ZrCu2Zn (Fm-3m), (110) surface, 8.7 Å film by HSE06 → calculated electronic band gap 0.00 eV
monoclinic In5N2AsSb2 (Cm, #8), (010) surface plane, film thickness 4.0 Å by HSE06 → calculated electronic band gap 2.12 eV
tetragonal Zr2RuZn (P4/mmm, #123), (110) surface plane, film thickness 9.2 Å by HSE06 → calculated electronic band gap 0.00 eV
tetragonal Rb2N3I (P4/mbm, #127), (100) surface plane, film thickness 15.5 Å by HISS → calculated electronic band gap 5.30 eV